Ba2Zn2SiIn (space group P-6m2) was studied in LAK (remark: doubtful: it includes the strain energy of another functional's geometry), where its E_form equals -0.36 eV atom⁻¹.

Within rVV10, Sb2SnSe5 (space group P1) is found to have an E_form of -0.15 eV atom⁻¹.